Calculated properties

ZrCl4 adsorbed on bare tetragonal SrTiO3(001), TiO2-ended, coverage 0.83 per nm², intact / r2SCAN+rVV10 (remark: not checked against measurements; the real surface's reconstruction is left out) / adsorption energy E_ads (negative = exothermic) -5.40 eV
amorphous In-Ga-Zn oxide (In:Ga:Zn = 1:4:1), O atom (bonded to 1 Ga and 2 Zn at 1.82 to 2.01 Å), defect-free, quenched sample 3 / LAK on r2SCAN geometries (remark: such values missed their lab check; a learned potential made the glass) / C_Q (e²qQ/h) of ¹⁷O -3.14 MHz
cobalt disilicide (#225), (111) cleavage through a layer of substitutional Mo on Co sites, fluorite-type structure, 2.05 Mo per nm² or 1 per 4 primitive cells of the plane, neutral cell, cut between atomic planes 1.53 Å apart, with Si outermost on both sides / PBEsol on rescaled r2SCAN geometries (remark: not checked against measurements) / change in unrelaxed cleavage energy per Mo atom with respect to the pristine crystal -0.30 eV / ideal cleavage strength (rigid separation, estimated at the opening where the r2SCAN stress peaks) 28.1 GPa / relative change in maximum cleavage stress with respect to the pristine crystal, estimated at the separation where the r²SCAN traction peaks -3.6 %
gaseous Sn(SiH3), name: (silyl)tin / binary-encounter-Bethe (BEB) theory on G0W0 levels//ωB97X-D3(BJ) (remark: not checked against measurements) / electron-impact ionization rate constant (Maxwellian EEDF, T_e = 2 eV) 1.3e-15 m³/s / electron-impact ionization rate constant (Maxwellian EEDF, T_e = 3 eV) 6.7e-15 m³/s / electron-impact ionization rate constant (Maxwellian EEDF, T_e = 5 eV) 2.9e-14 m³/s / electron-impact ionization rate constant (Maxwellian EEDF, T_e = 10 eV) 1.1e-13 m³/s
polar tetragonal (P4mm) KNbO3(001) slab between the (001) faces of two short-circuited vanadium electrodes, 16 cation planes thick, ending in NbO2 below and KO above, bcc V strained to fit the film, abrupt single-domain model, polarized away from the top interface / RPBE on r2SCAN+rVV10 geometries (remark: the same calculation in HSE06 missed its lab check; the electrode is strained by up to 5.8%; sensitive to the k-mesh; carriers spilled into the film in r2SCAN+rVV10, so barriers and fields reflect a pinned band edge, not the interface) / Schottky barrier for electrons Φ_Bn (P away from the contact) -0.39 eV / n-type Schottky barrier with polarisation pointing towards the interface -0.25 eV / E_F − E_V at the interface that the polarisation points away from 2.04 eV / hole injection barrier at the electrode to which the polarization points 1.89 eV
wurtzite AlN (P63mc), Hf on Al's site next to Li on Al's site, charge 0, spin 1/2, about C1 symmetry, nucleus: Al with 4 N at 1.87 to 1.91 Å, 1.91 Å from the atom with the most spin / DD-PBE0 on HSE06 geometries (remark: the isotropic part lacks core polarization) / a_iso(²⁷Al) -24.1 MHz / ²⁷Al dipolar hyperfine coupling b (A_∥ = a_iso + 2b) 1.33 MHz
NbN (P-6m2), O migration by the interstitial mechanism, in the fastest direction, along [001], under 1 bar of O2, as if the solution stayed dilute and no compound formed / RPBE + harmonic transition-state theory on rescaled r2SCAN geometries and vibrations (remark: not checked against measurements; a lower path may have been missed) / base-10 logarithm of the permeability in atoms per meter per second at 100 °C -32.7 / base-10 logarithm of the permeability in atoms per meter per second at 400 °C -10.2 / base-10 logarithm of the permeability in atoms per meter per second at 800 °C 0.2
beta-gallia, zinc on the gallium site adjacent to magnesium on the gallium site, charge -1, spin 1/2, on the Ga site with 4 O at a mean 1.84 Å and the Ga site with 6 O at a mean 2.00 Å, about C1 symmetry, nucleus: O with 1 Ga at 1.88 Å, 1 Zn at 1.99 Å and 1 Mg at 2.07 Å, with the most spin / DFT-HSE06 / p-projected spin magnetization within the atom's PAW sphere 0.658 electrons
elemental silicon (#227), Si-site N at the (111) ISF, charge 0, with its carrier, as in a heavily doped crystal / DFT-r2SCAN / Bader charge of N at the site nearest the fault plane -2.27 e / nearest-neighbor distance of N on the site nearest the fault plane 1.842 angstrom / Q_Bader(N), far from the fault -2.26 e / shortest bond length of N in the bulk-like region away from the fault 1.845 angstrom / relaxation volume Ω_rel in the bulk-like region distant from the fault -18.6 Å3
orthorhombic antimony(III) sulfide, sodium interstitial defect / DD-RSH-CAM (remark: this charge state isn't settled) / nearest-neighbour Na–S distance, charge state -1 2.58 angstrom
α-phase Al2O3(0001) surface after hydroxylation, with an areal density of bridging OH of 15.3 nm⁻², reaction O-H* + Ta(NtBu)(NEt2)3 → O-Ta(NtBu)(NEt2)2* + HNEt2 (first ligand exchange), 1.37 nm² cell / RPBE//r2SCAN+rVV10 (remark: not checked against measurements; includes a rearrangement after desorption) / energy of desorption of the gaseous product -1.70 eV
the aqueous cleavage of the Si-O bond of Si(OSiH3)3-OSiH3 (a cluster model of SiO2) by HF with HCl, 3 further explicit waters, etchant at 1 mol/L, its parts already together, associative path / ωB97M-V/SMD//B3LYP-D4 (remark: this method missed its lab check) / electronic energy of the post-reactive complex measured from the reactants at infinite separation -50.7 kJ mol⁻¹
interstitial Au in organosilicate glass (SiCOH) with a methyl-to-Si ratio of 1, charge +1, Fermi level at mid-gap, mean over cells' lowest sites / DFT-r2SCAN (remark: not checked against measurements; the glass is a bond-switching model) / E_sol vs. bulk Au 3.38 eV / solution energy with a gas-phase Au atom as reference -0.05 eV
aqueous cleavage of the In-O bond of In(OH)2(H2O)-OGa(OH)2(H2O) (a cluster model of an oxide of In, Ga, Zn or Sn, such as IGZO or ITO) by H3PO4, 3 further explicit waters, etchant at 1 mol/L, an alternative to the lowest path found, a path on which the metal first binds the new group / LC-ωPBE-D3(BJ)/SMD//B3LYP-D4 (remark: this method missed its lab check; the metal has fewer neighbors than in many solids, so may react far more easily than its film; the metal may hold too few waters; ωB97M-V's barriers on metals are below measured ones; forms with a further bridge, which can be much lower, were left out) / overall free-energy barrier ΔG‡ (25 °C, largest climb from the reactants or any earlier minimum) 45.3 kJ mol⁻¹
amorphous gallium-zinc oxide (1:2 Ga:Zn), O atom (neighbours Ga at 1.82 Å (which has 4 O), Ga at 1.89 Å (4 O), Ga at 1.91 Å (4 O); 2.5 Å from the defect) at an O vacancy (charge +2; the missing O was bonded to 2 Ga and 2 Zn; nearest metals Zn at 2.1 Å, Ga at 2.2 Å, Ga at 2.5 Å, Zn at 2.6 Å and Zn at 3.1 Å), 1 eV broadening, energy scale calibrated to ZnO's measured peak / r2SCAN with a full core hole (remark: such values missed their lab check; a learned potential made the glass; includes a lasting rearrangement of the glass) / O K-edge onset energy (σ = 0.25 Mb) 532.78 eV / center of mass of the O K-edge XAS spectrum between 528 and 548 eV 539.07 eV / X-ray absorption peak energy E_p (O K edge, 1st of 2 peaks) 534.2 eV / position of the 2nd of 2 oxygen K-edge absorption peaks 544.7 eV
bare tantalum (110) substrate, band of the C-C stretch of CH bonded to two C and Ru (mixed with the bend of CH bonded to two C and Ru; the higher in wavenumber of 2 such; 2 modes per cell) at the reacting site after the step RuCp2 → Ru(C5H5)* + C5H5*, 1.2 nm² cell / DFT-PBEsol (remark: such values missed their lab check in r2SCAN+rVV10; the product may have lower forms) / intensity-weighted mean harmonic frequency 1346 cm-1
alpha-gallium mononitride, oxygen on the nitrogen site adjacent to boron on the gallium site, charge +1, Cs symmetry, atom: the defect's O, with 3 Ga as neighbours / DFT-r2SCAN / largest principal self-force constant with all other atoms frozen 17.5 eV/Å² / intermediate principal value of the onsite force-constant tensor Φ_ii (all other atoms clamped) 16.8 eV/Å² / on-site force constant along the softest direction (all other atoms fixed) 6.08 eV/Å²
OH-terminated m-ZrO2(001) (7.5 bridging OH nm⁻²), N atom (in C6H16HfN2; bonded to 2 C and Hf) of the adsorbed product of the step O-H* + O-Hf(NEtMe)3* → (O)2Hf(NEtMe)2* + HNEtMe (earlier: Hf(NEtMe)4 binds at O-H and loses NEtMe as HNEtMe), coverage 0.93 per nm² / PBEsol ΔSCF on r2SCAN+rVV10 geometries (remark: not checked against measurements; the product may have lower forms) / N 1s core-level shift relative to N bonded to 2 C and one Hf in gas-phase Hf(NEtMe)4 -0.21 eV
clean W(110) slab, etch step CF4(g) → CF2 (on 1 W) + 2 F (each on 1 W) (CF4 breaking its C-F bond), 1.13 nm² cell / transition-state theory on RPBE//r2SCAN+rVV10 (remark: not checked against measurements) / log10 of the rate per empty site in s⁻¹ for gas-phase reactant at 1 Torr crossing the barrier at 25 °C -20.4 / log10 of the rate per empty site in s⁻¹ for gas-phase reactant at 1 Torr crossing the barrier at 250 °C -10.0 / log10 of the rate per empty site in s⁻¹ for gas-phase reactant at 1 Torr crossing the barrier at 600 °C -4.2
gas-phase dissociative electron attachment e⁻ + AlMe(acac) → AlMe + acac⁻, acac: acetylacetonato / CCSD(T)//ωB97X-D3(BJ) (remark: not checked against measurements) / thermochemical threshold at 0 K 1.26 eV
the reaction 3 NiCp(NO)(g) + SiCl4(g) + 7/2 H2(g) → Ni3Si(s) + 3 CpH(g) + 3 NO(g) + 4 HCl(g) / CCSD(T) with measured sublimation enthalpies and rev-vdW-DF2's formation energy of the solid / ΔH_r at 298 K 3.52 eV
amorphous phase of Ta2O5, reaction Ta-O + H2S → Ta-SH + H-O of one molecule with one Ta-O bond, at one 1.84 Å bond picked for a low transition state, with the attacked Ta bonded to 6 O, and the leaving O to 2 Ta at an angle of 141° to the bond / rev-vdW-DF2 on r2SCAN+rVV10 geometries (remark: the same calculation in r2SCAN+rVV10 missed its lab check on reaction energies; a learned potential made the glass; other bonds change too; the search is unsure in glasses with a metal; the attacked bond doesn't fully break) / product-state energy with the free molecule plus empty glass as the zero of energy (negative = more stable) 0.60 eV
gas-phase formation of AlClI2 and CH4 from Al(CH3)ClI and HI by protonolysis / CCSD(T)//ωB97X-D3(BJ) / enthalpy of reaction at 298 K -132.2 kJ mol⁻¹
clean aluminum (111) surface, reaction Ta(NMe2)5 → Ta(NMe2)4* + NMe2* (dissociative adsorption), 1.10 nm² cell / r2SCAN+rVV10 (remark: this method missed its lab check on barriers; a lower path may exist; a structure isn't fully relaxed; the saddle may be that of another motion) / reverse barrier 0.19 eV